First-principles data

Crystal, System, Functional, Remark, Result
non-crystalline Ga-Zn oxide of metal composition Ga:Zn = 1:2, metal atom (of those within 4 Å) whose 1s level changes most at interstitial H (charge +1), LAK ΔSCF on r2SCAN geometries, not checked against measurements; a learned potential made the glass; most sites include a lasting rearrangement of the glass, site-to-site variation (1σ) in the Ga 2p core-level shift across the 10 sites where the atom in question is Ga 0.25 eV
amorphous In-Ga-Zn oxide (In:Ga:Zn = 1:3:2), metal with a share of the trapped electrons at an O vacancy holding one H (charge -1; with two electrons trapped on metals), LAK ΔSCF on r2SCAN geometries, not checked against measurements; a learned potential made the glass; some sites may ionize in a larger cell; some sites aren't minima in HSE06; some sites include a lasting rearrangement of the glass; most sites are probably less stable than at charge +1, site-to-site variation (1σ) in the Ga 2p core-level shift across the 22 sites where the atom in question is Ga 0.33 eV